## chlorinated m-HfO2(-111) with 9.2 Cl/nm², ligand transfer Cl* + Ga(CH3)3 → CH3* + GaCl(CH3)2, which hands CH3 to a top Hf atom (originally bonded to 4 O and 3 Cl), A = 1.31 nm² per surface cell
r2SCAN+rVV10 results
remark: not checked against measurements; a far lower form of the product probably exists; includes the strain of a crowded layer
reaction energy (from the separated reactants to the separated products): 0.53 eV
reaction energy (from the separated reactants to the adsorbed products, before desorption): -0.15 eV
desorption energy of the gaseous product: 0.68 eV

## gas-phase reaction RhH(PF3)4 → RhH(PF3)3 + PF3
a collision-limit estimate on CCSD(T)//PBE0-D3(BJ) results
remark: not checked against measurements
log10 of an upper bound on the high-pressure rate constant in s⁻¹ (200 °C): 5.5
log10 of an upper bound on the high-pressure rate constant in s⁻¹ (300 °C): 8.1
log10 of an upper bound on the high-pressure rate constant in s⁻¹ (400 °C): 9.8

## a-InGaZnO (In:Ga:Zn = 1:3:6), Ga atom (bonded to 4 O at 1.80 to 1.94 Å), undefected host, quenched structure no. 6
r2SCAN with semicore states results
remark: such values missed their lab check; a learned potential made the glass; the sign means little, as η is near 1
quadrupole coupling C_Q of ⁷¹Ga: 26.5 MHz

## amorphous In-Ga oxide (In:Ga = 1:5), Ga atom (bonded to 4 O; 3.83 Å from the defect) at an O vacancy holding one H (charge +1; as H on metal; the missing O was bonded to 3 Ga; nearest metals Ga at 2.0 Å, Ga at 2.1 Å, Ga at 2.2 Å, In at 3.5 Å and In at 3.7 Å)
r2SCAN results
remark: not checked against measurements; a learned potential made the glass; without the cell's charged background, about 0.2 eV higher per unit of positive charge; with the core hole its sign may differ
initial-state Ga 1s binding-energy shift (relative to its element's mean in the defect-free film): 0.00 eV
initial-state Ga 1s binding-energy shift (relative to the same atom without the defect): 0.08 eV

## decomposition of AlH3(N(CH3)3)* to AlH3* + N(CH3)3* on Mo(110) with a preadsorbed Al layer of 14.3 nm⁻², lateral cell area: 1.12 nm²
r2SCAN+rVV10//rev-vdW-DF2 results
remark: the same calculation in rev-vdW-DF2 missed its lab check on clean surfaces' barriers; the clean surface was searched harder than the layer
energy of the transition state less that on the clean surface, both relative to the gas: 1.23 eV

## an α-In2Se3-type monolayer of In2O3, uniform polarization reversal at fixed lattice
PBEsol results
remark: not checked against measurements
switching barrier: 0.79 meV per 5-atom cell

## non-crystalline GeSe2, reaction Se-Se + H2 → Se-H + H-Se of one molecule with one Se-Se bond, at one 2.41 Å bond picked for a low transition state, with the attacked Se bonded to 1 Ge and 1 Se, and the leaving Se to 1 Se and 1 Ge at an angle of 96° to the bond, before the molecule comes
r2SCAN+rVV10 results
remark: a learned potential made the glass
Bader charge of the attacked Se: -0.25 e
Bader charge of the leaving Se: -0.23 e

## ordered Mg0.75Cd0.25Te (P-43m), Si_Te, chemically ordered alloy
HSE06 results
distance from the Si atom to its nearest neighbour, Te (charge +4): 2.65 Å
displacement of the Si atom from the lattice site (charge +4): 2.41 Å
distance from the Si atom to its nearest neighbour, Cd (charge +2): 2.48 Å
displacement of the Si atom from the lattice site (charge +2): 2.33 Å
distance from the Si atom to its nearest neighbour, Cd (charge 0): 2.58 Å
displacement of the Si atom from the lattice site (charge 0): 0.10 Å

## zinc-blende Si0.5Ge0.5, Mn_i, an ordered alloy, charge +2, spin 5/2, about Td symmetry, nucleus: Ge with 4 Si at 2.40 to 2.47 Å and 1 Mn at 2.83 Å, 2.83 Å from the atom with the most spin, mean of 6 alike
HSE06 results
net spin on the atom (in its Voronoi cell): 0.035 electrons
net s spin on the atom (in its PAW sphere): 0.003 electrons
net p spin on the atom (in its PAW sphere): 0.017 electrons
net d spin on the atom (in its PAW sphere): 0.001 electrons

## zinc-blende GaP (F-43m), Cd on Ga's site next to Zn on Ga's site, in its lowest form at each charge
HSE06 results
remark: a charge isn't stable at this strain; not checked against measurements
change in formation energy at +2% biaxial strain in the (001) plane in the most favourable orientation (charge 0): -243 meV

## 3R-MoS2, Ba_Mo
DD-RSH-CAM results
remark: a charge may not be stable; a further charge may be stable
lowest stable charge: -2 e

## MgO (Fm-3m), Ga on Mg's site next to Ga on Mg's site, in its lowest form at each charge
HSE06 results
remark: the pair may not be bound; not checked against measurements
transition level above valence band (+2/0): 5.28 eV
pressure coefficient of the transition level's height above the valence band (+2/0): 38 meV/GPa
pressure coefficient of the transition level's depth below the conduction band (+2/0): 27 meV/GPa

## gas-phase ligand-exchange reaction WF6 + In(CH3)3 → W(CH3)F5 + In(CH3)2F
transition-state theory with Eckart tunneling on ωB97M-V//ωB97X-D3(BJ) (ωB97X-V for some structures) results
remark: not checked against measurements
log10 of the reaction probability per collision (100 °C, high-pressure limit): -13.5
log10 of the reaction probability per collision (200 °C, high-pressure limit): -11.9
log10 of the reaction probability per collision (300 °C, high-pressure limit): -10.9
log10 of the reaction probability per collision (400 °C, high-pressure limit): -10.1

## In-Ga-O in the amorphous phase (In:Ga at. ratio 3:1), O atom (neighbours In at 2.14 Å (which has 4 O), In at 2.21 Å (6 O), In at 2.27 Å (5 O), In at 2.27 Å (6 O); 2.16 Å from the defect) at an O vacancy (charge +2; the missing O was bonded to 3 In and 1 Ga; nearest metals In at 2.1 Å, In at 2.2 Å, In at 2.6 Å, Ga at 2.6 Å and In at 3.6 Å)
LAK on r2SCAN geometries results
remark: such values missed their lab check; a learned potential made the glass
quadrupole coupling C_Q of ¹⁷O: 1.14 MHz
field-gradient asymmetry η: 0.58

## 4H-SiC, Be_C, 4H host, S = 1/2 center on the quasi-cubic carbon lattice site, net charge +3, near-C1 geometry
DD-PBE0 on HSE06 geometries results
net spin on all the Be atoms: 0.10 electrons
net spin on all the C atoms: 0.28 electrons
net spin on all the Si atoms: 0.62 electrons

## Ti(CH3)Cl3* → Ti(CH3)Cl2* + Cl* on the Al-terminated Al3Ti(110) surface
optB88-vdW//rev-vdW-DF2 results
remark: the same calculation in rev-vdW-DF2 missed its lab check
activation barrier from the adsorbed reactant: 0.54 eV
energy of the transition state relative to the gas-phase reactant: -1.71 eV

## the reaction Si3H8* → SiH3SiH2SiH2* + H* on Ni-terminated δ-Ni2Si(100) (axes b < a < c) precovered with 2.9 PF3 per nm², 1.05 nm² cell
harmonic transition-state theory on rev-vdW-DF2 results
remark: this method missed its lab check on clean surfaces' barriers; the layer rearranges into a higher form than its reference, and a lower one may exist
log10 of the reaction probability per collision from the gas (300 °C, if the layer doesn't block it): 0.0

## H-terminated Ge(100)-(2×1) (one H per dimer atom), Si atom (in C4H13N2Si; bonded to H and 2 N, and to Ge of the surface) of the adsorbed product of the step Ge-H* + SiH(NMe2)3 → Ge-SiH(NMe2)2* + HNMe2, adsorbed at an areal density of 0.78/nm²
PBEsol ΔSCF on r2SCAN+rVV10 geometries results
remark: its lab check passed, but had no case like this; the product may have lower forms
core-level Si 2p3/2 binding energy (from the vacuum level of the adsorbate-free surface, calibrated to one measured line): 104.94 eV

## amorphous In-Ga-Zn oxide (In:Ga:Zn = 3:1:1), O atom (neighbours Ga at 2.04 Å (which has 5 O), In at 2.14 Å (5 O), Zn at 2.18 Å (4 O), In at 2.29 Å (6 O); 2.96 Å from the defect) at an O vacancy (charge +2; the missing O was bonded to 4 In; nearest metals In at 2.2 Å, In at 2.6 Å, In at 2.7 Å, In at 3.1 Å and In at 3.6 Å)
r2SCAN results
remark: not checked against measurements; a learned potential made the glass; without the cell's charged background, about 0.2 eV higher per unit of positive charge; with the core hole its sign may differ
initial-state O 1s binding-energy shift (relative to its element's mean in the defect-free film): 0.66 eV
initial-state O 1s binding-energy shift (relative to the same atom without the defect): 0.92 eV

## WCl on Si-terminated tetragonal WSi2(112) with 14.5 preadsorbed O atoms per nm², lateral cell area: 1.24 nm²
optB88-vdW//rev-vdW-DF2 results
remark: the same calculation in rev-vdW-DF2 missed its lab check on clean surfaces; the surface itself rearranges; the layer rearranges into a higher form than its reference, and a lower one may exist; the layer has a lower arrangement that the search missed; may include a further rebuilding of the surface
formation energy (against W(s), HCl(g) and H2(g)): 0.37 eV
change in adsorption energy from the clean surface (positive if weaker): 1.48 eV

## O vacancy near the interface of SiO2 on relaxed Si0.25Ge0.75(001), 5.4 Å into the amorphous SiO2 from interface 1, total charge 0, reaction: Si-Si + H2 → Si-H + H-Si
HISS results
remark: one path at one site in one model; not checked against measurements
forward barrier: 2.34 eV
reverse barrier: 3.58 eV
reaction energy (final less initial state): -1.23 eV

## NbAl3 (I4/mmm), Ga migration by the vacancy mechanism, on Al's site, paired with a vacancy of Al
r2SCAN results
Bader charge of Ga (at the transition state): -0.83 e
magnetic moment of Ga (at the transition state): 0 μB
relaxation volume (at the transition state): -1.4 Å³
shortest Ga-Al distance (at the transition state): 2.69 Å
shortest Ga-Nb distance (at the transition state): 2.83 Å

## slab model of the monoclinic Hf0.5Zr0.5O2 (-111) surface (P21/c, free-standing, 6 cation layers), Hf and Zr in alternate planes, 2×1 cell, bare, doped with 2 Y for Hf and 1 O vacancy per 88 Å² cell, dopants in the outermost cation layer
LDA on r2SCAN+rVV10 geometries results
remark: the same calculation in r2SCAN+rVV10 missed its lab check
segregation energy from the film's middle (negative if favorable): -1.175 eV per Y

## cleavage of the Ta–O bond by aqueous F⁻ in the TaO(OH)2-OTaO(OH)2 cluster model of Ta2O5, with 6 extra explicit water molecules and 1 M etchant, route where the new group first attaches to the metal
ωB97M-V/C-PCM//B3LYP-D4 results
remark: this method missed its lab check; the change with temperature is unreliable; the metal has fewer neighbors than in many solids, so may react far more easily than its film; the metal may hold too few waters; ωB97M-V's barriers on metals are below measured ones; forms with a further bridge, which can be much lower, were left out
log10 of the Eyring rate per bond in s⁻¹ (80 °C, 1 mol/L of etchant): 2.9